Within r2SCAN, Sc₂TaC₂ (space group #15) is found to have a ρ(300 K) of 27.1 micro-ohm cm.
Within r2SCAN, WMo8 (space group I4/mmm) (+1.2% biaxial strain in the (100) plane) is found to have a cell parameter along the c axis of 3.191 angstrom, a ρ of 11.02 g/cm^3, an average nearest-neighbor distance of 2.745 angstrom, a shortest W–neighbor distance in the first coordination shell of 2.746 angstrom, a first-shell W bond distance (max.) of 2.746 angstrom and an εzz (z normal to the (100) plane) of -0.742 %.
Within MS-PBEl, Heusler ZrRu₂Sn ((001) in-plane biaxial strain of +0.5%) is found to have an E_strained − E_unstrained of 0.888 meV/atom and a half-trace of the in-plane stress tensor (compression negative) of 1.956 GPa.
Within PBEsol, CdZrN₂ (space group #166) is found to have a C33 of 278.1 GPa, a C44 of 24.66 GPa and a Poisson's ratio (Hill) of 0.347.
Within PBEsol+D4, Mg₃HgS₄ (space group #215) ((110) in-plane biaxial strain of +1%) (remark: without LO-TO splitting) is found to have a maximum zone-center phonon frequency (no LO-TO splitting) of 348 cm-1.
CSi₁₁ (space group #115) was studied in PBEsol, where its atomic volume equals 18.2 Å³/atom.
TiSi₅C₆ (space group #146) was studied in r2SCAN, where its heat of formation equals -0.29 eV per atom.
In₃AlN₄ (space group #215) ((001) in-plane biaxial strain of +2%) was studied in PET-MAD-S 1.6 (machine-learned potential), where its atomic volume equals 14.3 Å³/atom.
Within PET-MAD-S 1.6 (machine-learned potential), GaB₂NSb₂ (space group #156) is found to have a C44 of 55.51 GPa, a Poisson's ratio (Hill) of 0.221, a longitudinal wave velocity of the polycrystalline aggregate of 5.740 km/s, an aggregate shear-wave velocity VS of 3.435 km/s and a Debye temperature derived from elastic moduli of 446.9 K.
Within PBEsol, mercury telluride (HgTe) (space group #216) (uniaxial strain ε = -1% along [110]) is found to have an E_strained − E_unstrained of 0.368 meV/atom and an axial stress under uniaxial loading (tensile positive) of -0.362 GPa.
RbTlIn₂Cl₄ (space group #10) ((010) in-plane biaxial strain of +2.4%) was studied in LDA, where its atomic volume equals 31.1 Å³/atom.
Within SCAN+rVV10, Pt₄S₃Se₂Te₃ (space group #156) is found to have an atomic volume of 21.8 Å³/atom.
Zr₂CuZn (space group #123) was studied in mBEEF, where its heat of formation equals -0.23 eV per atom.
Within r2SCAN, Pb3CdSnS5 (space group R3m) (+1% uniaxial strain along [0001]) (remark: without LO-TO splitting) is found to have a maximum zone-center phonon frequency (no LO-TO splitting) of 246 cm-1.
CuGe2Sb2As (space group Cm) was studied in optB88-vdW (remark: doubtful: it includes the strain energy of another functional's geometry), where its mixing energy relative to CuGe₂As₃ and CuGe₂Sb₃ in the Imm2 structure equals -5.419 meV/atom.
ZrSn2S2Se4 (space group P3m1) was studied in r2SCAN+D3(BJ), where its atomic volume equals 25.0 Å³/atom.
In the lab, PbV2O6 (Pnma) shows a density of 5.88 g/cm³. lead metavanadate (PbV₂O₆) (space group #12) was studied in PBEsol, where its unit-cell edge length a equals 10.69 angstrom, its lattice parameter b equals 3.660 angstrom, its cell parameter along the c axis equals 7.363 angstrom, its ρ equals 4.769 g/cm^3, its average nearest-neighbor distance equals 1.797 angstrom and its β (conventional cell) equals 101.8 degrees.
ZnSc2In (space group Pmmm) was studied in PBEsol, where its heat of formation equals -0.45 eV per atom.
Within GW (G0W0 from PBEsol), SrCa2PbTe3Se (space group Pm) is found to have a computed band-gap energy of 2.65 eV.
Within HSE06+D3(BJ), SrCdAsI (space group #166) (lattice fixed to that of SrZnAsI) is found to have a computed lowest direct bandgap of 2.150 eV.
Within PBEsol, Mo₃WO₁₂ (space group #8) ((001) in-plane biaxial strain of -1.2%) (remark: doubtful) is found to have an average ε∞ of 6.009 and a long-wavelength index of refraction (isotropic average) of 2.451.
Within SevenNet-l3i5 (machine-learned potential), AlPTe₃Se (space group #1) (remark: without LO-TO splitting) is found to have a maximum zone-center phonon frequency (no LO-TO splitting) of 365 cm-1.
Within r2SCAN, Rb₂K₃AgO₂Te (space group #25) ((100) in-plane biaxial strain of +3%) is found to have an atomic volume of 33.0 Å³/atom.
CaAuGe (space group P-6m2) (on the lattice of BaAuGe) was studied in PBEsol, where its mean density of states in a window of roughly ±0.2 eV centred on EF equals 0.488 states/eV per atom and its Fermi-surface average of vF equals 6.286 10⁵ m/s.